Simulation summary

| Crystal | System | Theory | Remark | ΔE of ligand uptake [eV] |
|---|---|---|---|---|
| fluorinated m-HfO₂(1̄11), F areal density 18.3 × 10¹⁴ cm⁻² | reaction Hf* + F* + HCOOH(g) → Hf(HCOO)* + HF(g) at a top Hf atom (originally bonded to 6 F; already out on the surface, 6.3 Å from its lattice site), reconstructed surface, 1.31 nm² cell | r²SCAN+rVV10 | not checked against measurements; includes a rearrangement of the surface; the surface has many rebuilt forms, and lower ones may exist; the surface is metastable, as it has a lower form | -0.46 |